Calculated properties

Within DFT (PBE), the (010) surface of CsRb in P21/m (8.4 Å film) (remark: doubtful: the k-mesh, or the interpolation on it, may be too coarse) is found to have an electronic DOS in a window of about ±0.2 eV centered on the Fermi energy of 0.723 states/eV per atom. A Pd(P)⁰ center in BaPd2PAs in #123 (supercell size: 30 atoms, reference: pure elements) was studied in DFT (PBEsol), where its ΔEf equals 0.79 eV.